DFT results

Q: What does r²SCAN give for an In atom (bonded to 6 O; 3.94 Å from the defect) at interstitial H (charge -1; as H on metal; nearest metals Ga at 1.6 Å, Zn at 1.8 Å, Zn at 2.5 Å, Ga at 2.6 Å and Zn at 2.7 Å) in amorphous InGaZnO4 (cooled at 3 K/ps) (remark: not checked against measurements; a learned potential made the glass; usually not the lowest form at this charge; without the cell's charged background, about 0.2 eV higher per unit of positive charge; with the core hole its sign may differ)?
A: The initial-state In 1s binding-energy shift (relative to its element's mean in the defect-free film) is -0.06 eV and the initial-state In 1s binding-energy shift (relative to the same atom without the defect) is -0.07 eV.